Calculated properties

tungsten(IV) oxide [P21/c] was studied in GGA-PBE, where its average nearest-neighbor distance at the 7-coordinate W site equals 2.086 angstrom.